Computed values

| Crystal | Symmetry | Case | Method | Theoretical energy of the lowest unoccupied state relative to the highest occupied state [eV] |
|---|---|---|---|---|
| palladium diselenide (PdSe$_2$) | Pa-3, No. 205 | point defect Ca$_{Pd}$, sublattice concentration 1/8 | DFT (LDA) | 0.000 |